Calculated properties

rhombohedral YAgS2 [R-3m], on the lattice of KYS2 by PBE -> average distance from each atom to its closest neighbor 2.897 Å, Ag-site bond length averaged over the 6 nearest neighbours 3.149 Å
SrCl2 [Pnnm], on the lattice of CaCl2 by PBEsol -> average distance from each atom to its closest neighbor 2.776 Å, Sr-site bond length averaged over the 6 nearest neighbours 2.779 Å
InGaN2 [P-4m2], +3% uniaxial strain along [110], other dimensions held by PBEsol -> average distance from each atom to its closest neighbor 2.037 Å, shortest N–X distance (X in the first shell) 1.996 Å, d_max from N to its first coordination shell 2.160 Å
orthorhombic SnSi2O6 [C222], on the lattice of GeSi2O6 by LDA -> average distance from each atom to its closest neighbor 1.627 Å, Sn-site bond length averaged over the 4 nearest neighbours 1.909 Å
TiS2, sheet, on the lattice of HfS2 by PBE -> average distance from each atom to its closest neighbor 2.484 Å, thickness t measured between outermost atomic centres 2.642 Å, Ti-site bond length averaged over the 6 nearest neighbours 2.484 Å
hexagonal AlW6SiC4 [P-6m2], on the lattice of Ti6AlSiC4 by PBEsol -> average distance from each atom to its closest neighbor 2.219 Å, average distance from the W site to its first coordination shell 2.144 Å
orthorhombic WTi [Cmmm], +3.6% shear strain between [010] and [100] by PBEsol -> average distance from each atom to its closest neighbor 2.700 Å, shortest W–X distance (X in the first shell) 2.700 Å, d_max from W to its first coordination shell 2.793 Å
hexagonal VMoS4 [P-6m2], +3% biaxial strain in the (0001) plane, other dimensions held by rev-vdW-DF2 -> average distance from each atom to its closest neighbor 2.406 Å, shortest V–X distance (X in the first shell) 2.382 Å, d_max from V to its first coordination shell 2.382 Å
In5PAs4 [R3m], +2.25% shear strain between [11-20] and [1-100] by PBEsol -> average distance from each atom to its closest neighbor 2.602 Å, shortest As–X distance (X in the first shell) 2.620 Å, d_max from As to its first coordination shell 2.637 Å
rhombohedral Ga2PSb [R3m], -3% biaxial strain in the (0001) plane, other dimensions held by r2SCAN -> average distance from each atom to its closest neighbor 2.396 Å, shortest Ga–X distance (X in the first shell) 2.329 Å, d_max from Ga to its first coordination shell 2.619 Å
Ti3Pb [P63/mmc], on the lattice of Ti3Al by PBEsol -> average distance from each atom to its closest neighbor 2.781 Å, Pb-site bond length averaged over the 12 nearest neighbours 2.847 Å
trigonal Bi2GaTl [P3m1], on the lattice of InGaBi2 by PBE -> average distance from each atom to its closest neighbor 2.829 Å, Tl-site bond length averaged over the 4 nearest neighbours 2.956 Å
trigonal Ga3InAl2As6 [P31m], +1.6% biaxial strain in the (0001) plane, other dimensions held by PBEsol -> average distance from each atom to its closest neighbor 2.487 Å, shortest As–X distance (X in the first shell) 2.460 Å, d_max from As to its first coordination shell 2.642 Å
gamma-phosphorus(V) nitride [Imm2], -3.6% uniaxial strain along [001], other dimensions held by PBEsol -> average distance from each atom to its closest neighbor 1.661 Å, shortest N–X distance (X in the first shell) 1.582 Å, d_max from N to its first coordination shell 1.745 Å
tetragonal PtCo6Mn [P4/mmm], +1.5% biaxial strain in the (100) plane, other dimensions held by PBEsol -> average distance from each atom to its closest neighbor 2.491 Å, shortest Co–X distance (X in the first shell) 2.479 Å, d_max from Co to its first coordination shell 2.574 Å
MoTaO4, two-dimensional structure, +0.75% biaxial strain in its plane by PBEsol -> average distance from each atom to its closest neighbor 2.045 Å, thickness t measured between outermost atomic centres 2.372 Å, shortest O–X distance (X in the first shell) 2.044 Å, d_max from O to its first coordination shell 2.070 Å
CoC2N2S2, two-dimensional structure, +6% uniaxial strain in its plane, at right angles to a shortest lattice vector, other dimensions held by PBE -> average distance from each atom to its closest neighbor 1.425 Å, thickness t measured between outermost atomic centres 2.790 Å, shortest N–X distance (X in the first shell) 1.182 Å, d_max from N to its first coordination shell 1.182 Å
ZrTa2Si6 [C222], -2.4% biaxial strain in the (010) plane, other dimensions held by r2SCAN -> average distance from each atom to its closest neighbor 2.540 Å, shortest Zr–X distance (X in the first shell) 2.610 Å, d_max from Zr to its first coordination shell 2.876 Å
δ-caesium lead triiodide, +2.4% shear strain between [001] and [010] by PBEsol -> average distance from each atom to its closest neighbor 3.287 Å, shortest I–X distance (X in the first shell) 3.079 Å, d_max from I to its first coordination shell 3.336 Å
orthorhombic barium metatitanate [Amm2], +2% biaxial strain in the (010) plane, other dimensions held by PBEsol -> average distance from each atom to its closest neighbor 2.075 Å, shortest O–X distance (X in the first shell) 1.848 Å, d_max from O to its first coordination shell 2.030 Å
rhombohedral cadmium metasilicate [R32], on the lattice of ZnSiO3 by PBEsol -> average distance from each atom to its closest neighbor 1.814 Å, Cd-site bond length averaged over the 3 nearest neighbours 2.025 Å
orthorhombic hafnium zirconate [Pmmn], +2% biaxial strain in the (001) plane, other dimensions held by PBEsol -> average distance from each atom to its closest neighbor 2.084 Å, shortest Zr–X distance (X in the first shell) 2.088 Å, d_max from Zr to its first coordination shell 2.089 Å
zirconium(IV) selenide, two-dimensional structure, +3% uniaxial strain in its plane, at right angles to a shortest lattice vector by PBEsol -> average distance from each atom to its closest neighbor 2.678 Å, thickness t measured between outermost atomic centres 3.116 Å, shortest Zr–X distance (X in the first shell) 2.678 Å, d_max from Zr to its first coordination shell 2.702 Å, in-plane strain perpendicular to the loading direction -0.538 %
monoclinic SiGeO4 [P21], +3% biaxial strain in the (001) plane, other dimensions held by PBE -> average distance from each atom to its closest neighbor 1.649 Å, shortest Si–X distance (X in the first shell) 1.619 Å, d_max from Si to its first coordination shell 1.639 Å
tetragonal PbSi2N4 [I-42d], on the lattice of GeSi2N4 by PBE -> average distance from each atom to its closest neighbor 1.757 Å, Pb-site bond length averaged over the 4 nearest neighbours 2.063 Å
tetragonal NbLi2Se2 [P-4m2], on the lattice of Li2CrSe2 by PBEsol -> average distance from each atom to its closest neighbor 2.545 Å, Nb-site bond length averaged over the 4 nearest neighbours 2.541 Å
Pb3Si4C3Ge4 [R3m], on the lattice of Sn3Si4C3Ge4 by r2SCAN+rVV10 -> average distance from each atom to its closest neighbor 2.214 Å, average distance from the Pb site to its first coordination shell 2.976 Å
monoclinic Pt4Se7Te [Cm], -2.4% biaxial strain in the (001) plane, other dimensions held by r2SCAN+D3(BJ) -> average distance from each atom to its closest neighbor 2.509 Å, shortest Pt–X distance (X in the first shell) 2.489 Å, d_max from Pt to its first coordination shell 2.636 Å
orthorhombic Ni3FeMn2 [Pmmm], +2.25% shear strain between [010] and [100] by PBEsol -> average distance from each atom to its closest neighbor 2.464 Å, shortest Fe–X distance (X in the first shell) 2.450 Å, d_max from Fe to its first coordination shell 2.628 Å
Ag3Sb [Pmm2], +4.5% shear strain between [001] and [010] by r2SCAN -> average distance from each atom to its closest neighbor 2.876 Å, shortest Ag–X distance (X in the first shell) 2.858 Å, d_max from Ag to its first coordination shell 3.242 Å
MoNbS2Se2 [P-6m2], on the lattice of MoReS2Se2 by PBE+D3(BJ) -> average distance from each atom to its closest neighbor 2.479 Å, Nb-site bond length averaged over the 6 nearest neighbours 2.558 Å
hexagonal BiGa2Cl [P-6m2], on the lattice of Ga2SbCl by rev-vdW-DF2 -> average distance from each atom to its closest neighbor 2.658 Å, Bi-site bond length averaged over the 3 nearest neighbours 2.835 Å